Task: estimate the r²SCAN result for monoclinic Lu₂Fe₂Ge₂C (C2/m, no. 12).
Answer: mean atomic volume 15.7 Å3/atom

Q: What does r²SCAN+rVV10 give for TaMoTe4 (Pmn21)?
A: The mean atomic volume is 26.1 Å3/atom.

Q: What does r²SCAN+rVV10 give for orthorhombic Hg₂CdSeS₂ (Imm2, no. 44)?
A: The mean atomic volume is 26.5 Å3/atom.

Task: estimate the r²SCAN result for monoclinic AgZnInSe₃ (Cm, no. 8).
Answer: mean atomic volume 26.2 Å3/atom